Simulation summary

Compound; Space group; System; Method; Remark; Result
tetragonal Ni5SiAs; P4/mmm, No. 123; -; PBEsol+DMFT; -; "largest lasting moment of a d shell in the paramagnet 0.061 μB; largest instantaneous moment of a d shell 0.998 μB"
monoclinic V5S8 (pentavanadium octasulfide); C2/m, No. 12; -; PBEsol+DMFT; -; "largest lasting moment of a d shell in the paramagnet 1.885 μB; largest instantaneous moment of a d shell 2.357 μB"
Ni7Au2; P-31m; neutral Ni vacancy (next to 6 Au and 6 Ni), 27-atom cell; PBEsol+DMFT; -; "largest lasting moment of a d shell in the paramagnet 0.451 μB; largest instantaneous moment of a d shell 1.043 μB"
tetragonal TiAu2; P4/nmm, No. 129; -; PBEsol+DMFT; -; "largest lasting moment of a d shell in the paramagnet 0.116 μB; largest instantaneous moment of a d shell 1.656 μB; mass enhancement of the quasiparticles 1.140"
cubic RhCoHgAl; F-43m, No. 216; -; PBEsol+DMFT; -; "largest lasting moment of a d shell in the paramagnet 0.489 μB; largest instantaneous moment of a d shell 1.462 μB; mass enhancement of the quasiparticles 1.824"
Ti6Pb2O; P-3m1; -; PBEsol+DMFT; -; "largest lasting moment of a d shell in the paramagnet 0.316 μB; largest instantaneous moment of a d shell 1.678 μB"
Y2FeC2; C2/m; -; PBEsol+DMFT; -; "largest lasting moment of a d shell in the paramagnet 0.720 μB; largest instantaneous moment of a d shell 1.881 μB"
RuPtO4; P21/c; -; PBEsol+DMFT; -; "largest lasting moment of a d shell in the paramagnet 1.006 μB; largest instantaneous moment of a d shell 1.729 μB"
Zr2FePt9; P4/mmm; W substituting for Zr, 1 in 4; PBEsol+DMFT; not the ground state; "largest lasting moment of a d shell in the paramagnet 3.055 μB; largest instantaneous moment of a d shell 3.156 μB"
CoPt3; I4/mmm; (100) surface, 5.7 Å film; PBEsol+DMFT; -; "largest lasting moment of a d shell in the paramagnet 1.906 μB; largest instantaneous moment of a d shell 2.045 μB"
tetragonal HfFeGe; P4/nmm, No. 129; neutral antisite Fe on the Ge sublattice, simulation box of 24 atoms; PBEsol+DMFT; -; "largest lasting moment of a d shell in the paramagnet 0.924 μB; largest instantaneous moment of a d shell 2.002 μB"
Sc3RuAl3Sn2; P-62m; (10-10) surface, 6.0 Å film; PBEsol+DMFT; -; "largest lasting moment of a d shell in the paramagnet 0.054 μB; largest instantaneous moment of a d shell 1.433 μB; mass enhancement of the quasiparticles 1.011"